DFT results

## Sc5Ir2Sn4 in No. 55
r2SCAN results
net spin moment: 0.00 μB/atom

## Ba4SrAg2 in No. 11
r2SCAN results
net spin moment: 0.08 μB/atom

## Nb2CoGe in P21/m
r2SCAN results
net spin moment: 0.00 μB/atom

## Rb3Cu2PdCl9 in No. 164
r2SCAN results
net spin moment: 0.00 μB/atom